Computed values

Calculations on a GaN channel with an a-BaTiO₃ dielectric with DFT (r2SCAN) (remark: a learned potential made the glass) yield an insulator density of 4.27 g/cm³ and an insulator's optical permittivity of 3.42.